Calculated properties

Compound & Space group & Case & Method & Remark & Result \\
\hline
beta-gallium oxide & - & silicon replacing gallium complexed with an interstitial hydrogen atom (Si(Ga)–Hᵢ) & hybrid DFT (HSE06) & - & pairing energy ((Si(Ga)–Hᵢ)[+2] formed from Si(Ga)[+1] + Hᵢ[+1], energy released on pairing) -0.30 eV; pairing energy ((Si(Ga)–Hᵢ)[0] formed from Si(Ga)[+1] + Hᵢ[+1] + 2 e⁻, energy released on pairing) 0.08 eV \\
alpha-quartz silica & - & carbon replacing oxygen complexed with gallium replacing silicon (C(O)–Ga(Si)) & hybrid DFT (HSE06) & C_O–Ga_Si(-3) may not be converged; C_O–Ga_Si can rearrange into a lower defect & pairing energy ((C(O)–Ga(Si))[-3] formed from C(O)[-2] + Ga(Si)[-1], energy released on pairing) -1.43 eV \\
anatase titanium dioxide & I4₁/amd & aluminum replacing titanium complexed with magnesium replacing titanium (Al(Ti)–Mg(Ti)) & hybrid DFT (HSE06) & the host may rearrange around Al_Ti–Mg_Ti(0); the host may rearrange around Mg_Ti(+1) & pairing energy ((Al(Ti)–Mg(Ti))[0] formed from Al(Ti)[-1] + Mg(Ti)[+1], energy released on pairing) 1.38 eV \\
zinc-blende CdTe & F-43m & Cl on Te's site next to P on Te's site & hybrid DFT (HSE06) & the host may rearrange around Cl_Te–P_Te(+2); the host may rearrange around P_Te(+1) & pairing energy (p-type limit, EF = Ev, energy released on pairing) 0.15 eV \\